| Formula | Symmetry | Functional | Remark | Energy of formation [eV per atom] |
|---|---|---|---|---|
| tetragonal AuCuBi2O2S2 | P-4m2, No. 115 | rev-vdW-DF2 | - | -0.70 |
| cubic Pt7Ni | Fm-3m, No. 225 | HSE | doubtful: the run may have ended in a false, metastable or unconverged electronic or spin state | -0.11 |
| hexagonal Ni3GeSe2 | P6_3/mmc, No. 194 | LDA | doubtful: it includes the strain energy of another functional's geometry | -0.19 |
| cubic MgPb3Se4 | P-43m, No. 215 | WC | - | -0.47 |
| tetragonal Cr5Re2 | I4/mmm, No. 139 | WC | doubtful: it includes the strain energy of another functional's geometry | 0.04 |
| Co2AgSi4 | R-3m | PET-OMat-S (machine-learned potential) | - | -0.28 |
| orthorhombic Hf3Ga3Al2 | Pmmm, No. 47 | LDA | - | -0.47 |
| rhombohedral FeAu | R-3m, No. 166 | GAM | - | 0.25 |
| trigonal ordered Hf0.2Ti0.8SeTe | P3m1, No. 156 | SCAN+rVV10 | doubtful: it includes the strain energy of another functional's geometry | -1.02 |
| monoclinic HfTi2PdNi3Sb4 | Pm, No. 6 | r²SCAN | - | -0.52 |
| AgNCO | Cmcm | rVV10 | - | 0.30 |
| MnZn2Al6 | P-62c | SevenNet-l3i5 (machine-learned potential) | - | -0.11 |
| C4H7N3Se2 | P21/c | rVV10 | - | 0.03 |
| cubic Y3TiO | Pm-3m, No. 221 | r²SCAN | - | -1.19 |
| rhombohedral Mg5Hg2Se7 | R3m, No. 160 | r²SCAN | - | -1.11 |
| tetragonal Np2S5 | P4_2/nmc, No. 137 | PET-OMat-S (machine-learned potential) | - | -1.13 |